First-principles data

Within rev-vdW-DF2, the reaction ZrCp2Cl* → ZrCpCl* + (Cp)* on Al-terminated D023-ZrAl3(110) (remark: the barrier may be far too high, as the path may not begin at the reactant's lowest pose) is found to have a d$_{TS}$(Zr-C), breaking bond of 3.18 Å, a magnitude of the imaginary frequency at the transition state in the rigid-slab approximation of 45 1/cm, a net Bader charge of the adsorbate at the transition state of -0.62 e and a ΔE$_{ZPE}$‡ for the forward reaction of -0.08 eV.